Calculated properties

β-Si3N4 in P63/m, (0001) surface, 5.9 Å film / WC / conduction band minimum below the vacuum level: 3.98 eV [expt.: Si3N4 (amorphous): electron affinity = 2 eV]
trigonal MoSTe in P3̄m1, trigonal, 2D sheet, 2 ML / r2SCAN meta-GGA / conduction band minimum below the vacuum level: 5.08 eV
monoclinic Ga₄In₂S₃Se₃ in Cm, monoclinic, 2D sheet, 2 ML / r2SCAN+D3(BJ) (remark: doubtful) / conduction band minimum below the vacuum level: 4.14 eV
tetragonal hafnium germanate(100) surface in I4̄m2, tetragonal, t_film = 7.7 Å / DFT (PBEsol) / conduction band minimum below the vacuum level: 3.94 eV
wurtzite aluminum arsenide(101̄0) surface in P6₃mc, hexagonal, t_film = 7.0 Å / PBE+D3(BJ) / conduction band minimum below the vacuum level: 3.64 eV [expt.: AlAs (F-43m): electron affinity = 3.5 eV (300 K)]
CaI2 in Pnnm, (001) surface, 9.1 Å film / DFT-LDA / conduction band minimum below the vacuum level: 2.67 eV
monoclinic ordered Bi₂S₀.₅Se₁.₅Te in C2/m, monoclinic, 2D sheet, 2 ML / rSCAN / conduction band minimum below the vacuum level: 4.86 eV
AlHO₂, neutral missing oxygen atom (V_{O}) (4-fold site) in a sheet, 32 atoms per supercell / HSE06 hybrid DFT (remark: doubtful) / conduction band minimum below the vacuum level: 1.01 eV
boron arsenide, boron-site germanium (Ge_{B}) in a sheet, 1-in-16 replacement / DFT (PBE) (remark: doubtful) / conduction band minimum below the vacuum level: 4.86 eV
ordered BiSbS₁.₅Te₁.₅, 2D sheet / revTPSS (remark: doubtful) / conduction band minimum below the vacuum level: 5.10 eV
rhombohedral yttrium oxyfluoride(0001) surface in R3̄m, rhombohedral, t_film = 18.8 Å / DFT-LDA / conduction band minimum below the vacuum level: 2.10 eV
trigonal BrGeI in P3m1, trigonal, 2D sheet, 2 ML / HSE06@PBE (remark: doubtful) / conduction band minimum below the vacuum level: 3.34 eV